Q: What does PBEsol, quasi-harmonic to first order give for MgCo (space group Fd3̄m)?
A: The mean linear thermal expansivity at room temperature calculated with the PBEsol functional is 15.4 ppm/K, the linear thermal expansivity α averaged from 300 K to 1000 K using the PBEsol functional is 16.5 ppm/K, the GGA-PBEsol mean Grüneisen coefficient at room temperature is 1.40 and the PBEsol temperature derivative of pressure at constant volume at room temperature is 3.72 MPa/K.

Q: What does PBEsol, quasi-harmonic to first order give for Cr3Si-type V₃Ge?
A: The mean linear thermal expansivity at room temperature calculated with the PBEsol functional is 7.8 ppm/K, the linear thermal expansivity α averaged from 300 K to 1000 K using the PBEsol functional is 8.4 ppm/K, the GGA-PBEsol mean Grüneisen coefficient at room temperature is 1.54 and the PBEsol temperature derivative of pressure at constant volume at room temperature is 4.66 MPa/K.